DFT results

With r²SCAN, we obtain for a neutral vacant Mg site (Va_{Mg}) (next to 2 Ge and 10 Mg) in rhombohedral GeMg5 in R32, no. 155 (magnesium-rich, 24 atoms/cell) (remark: doubtful: it includes the strain energy of another functional's geometry) a formation energy of 0.6 eV.

Calculations on an As atom occupying a S lattice site (As_{S}) in tetragonal In2MgS4 in I41/amd, no. 141 (1/16 substitution) with PBE+D3(BJ) (remark: doubtful) yield a M_tot per cell of 0.224 μB and a max. atomic spin moment m_s of 0.107 μB.

Calculations on GeSiN2O in Cc with GW (G0W0@PBE) yield a theoretical VBM–CBM gap of 6.0 eV.

With PBEsol, we obtain for the (11-20) face of trigonal GaN2Sc in P3m1, no. 156 (film 6.8 angstroms in thickness) an E_vac − E_CBM of 2.5 eV.